Compound & Space group & Case & Functional & Cubic-to-harmonic force ratio in percent at classical thermal displacements & Γ$_{4ph}$ as a percentage of Γ$_{total}$ for heat-carrying phonons & 100 × κ$_{C}$/(κ$_{P}$ + κ$_{C}$) \\
\hline
δ-Ni$_{2}$Al$_{3}$ & No. 164 & absolute temperature 600 K & r2SCAN meta-GGA & 22 & 7 & 3 \\
trigonal Li$_{3}$LaAs$_{2}$ & No. 164 & absolute temperature 300 K & r2SCAN meta-GGA & 18 & 16 & 5 \\
tetragonal RhTaO$_{4}$ & No. 109 & absolute temperature 300 K & r2SCAN meta-GGA & 14 & 5 & 2 \\
orthorhombic neodymium gallium oxide & - & absolute temperature 300 K & r2SCAN meta-GGA & 14 & 4 & 8 \\
In2SnSe & I-42d & at 600 K & r2SCAN+rVV10 & 30 & 31 & 8 \\
monoclinic Y$_{2}$MgZrO$_{6}$ & No. 14 & absolute temperature 600 K & r2SCAN meta-GGA & 20 & 18 & 39 \\
orthorhombic magnesium silicon diphosphide (MgSiP$_{2}$) & No. 33 & absolute temperature 600 K & r2SCAN meta-GGA & 24 & 13 & 3 \\
orthorhombic CsTbZnSe$_{3}$ & No. 63 & absolute temperature 300 K & r2SCAN+rVV10 & 21 & 14 & 5 \\
tetragonal BiIn$_{2}$Te$_{4}$ & No. 126 & absolute temperature 600 K & r2SCAN+rVV10 & 28 & 18 & 14 \\
trigonal Sr$_{2}$Zn$_{2}$O$_{2}$TeS & No. 156 & absolute temperature 300 K & r2SCAN meta-GGA & 22 & 10 & 3 \\
orthorhombic Ba$_{3}$PtS$_{2}$ & No. 71 & absolute temperature 600 K & r2SCAN+rVV10 & 28 & 15 & 6 \\
HfTiO4 & P2/c & at 600 K & r2SCAN meta-GGA & 18 & 11 & 28 \\
orthorhombic CsYCdSe$_{3}$ & No. 63 & absolute temperature 300 K & r2SCAN+rVV10 & 21 & 15 & 7 \\
orthorhombic dicopper tin trisulfide (Cu$_{2}$SnS$_{3}$) & No. 36 & absolute temperature 300 K & r2SCAN meta-GGA & 24 & 20 & 2 \\
tetragonal CdBe$_{4}$Te$_{5}$ & No. 119 & absolute temperature 600 K & r2SCAN+rVV10 & 25 & 20 & 3 \\
monoclinic KPrSiS$_{4}$ & No. 4 & absolute temperature 600 K & r2SCAN+rVV10 & 25 & 16 & 32 \\